compound  case  method  remark  result
bare Pd(111)  ordered monolayer of the amine C12H27N (R-NH2 → RNH2*, R = dodecyl), 3.81 molecules per nm², 1 per cell  rev-vdW-DF2  not checked against measurements; r2SCAN+rVV10's magnetism here may be an artefact  reaction energy per molecule relative to the uncoated surface and gas-phase molecules (negative = favorable) -1.94 eV; grafting energy per unit area from the vapour onto the ungrafted surface (negative = favourable) -7.4 eV/nm²; work function of the unfunctionalized surface 5.59 eV
ZnSnO3 in the amorphous state  reaction Zn-O + HF → Zn-F + H-O of one molecule with one Zn-O bond, at one 2 Å bond picked for a low transition state and for a low product, with the attacked Zn bonded to 4 O, and the leaving O to 1 Zn and 2 Sn at angles of 102° and 117° to the bond  r2SCAN+rVV10  a learned potential made the glass; other bonds change too; the molecule falls apart with no barrier; the attacked bond doesn't fully break; includes a lasting rearrangement of the glass  ΔZPE of reaction (vs. free molecule + bare glass) 0.12 eV
amorphous oxide of Ga and Zn in the atomic ratio 1:1  Ga atom (bonded to 4 O; 3.62 Å from the defect) at an O vacancy holding one H (charge -1; as H on metal; the missing O was bonded to 1 Ga and 3 Zn; nearest metals Zn at 1.7 Å, Zn at 1.9 Å, Ga at 2.2 Å, Zn at 2.6 Å and Ga at 3.2 Å)  LAK on r2SCAN geometries  such values missed their lab check; a learned potential made the glass; metals trap two of the electrons  ⁷¹Ga C_Q 16.9 MHz
one B atom on suspended 1H-MoS2 monolayer with a closest-spaced top–bottom pair of S vacancies  -  transition-state theory on HSE06-D3(BJ) on r2SCAN+rVV10 geometries  not checked against measurements; bonds of the sheet break open; only between two bound sites, not for getting free; leaving the opening costs more; rough, by a factor of ten or more; no tunnelling  common logarithm of the rate per second of passage over the barrier through the sheet, from where it lands, at 25 °C 2.2; common logarithm of the rate per second of passage over the barrier through the sheet, from where it lands, at 400 °C 8.2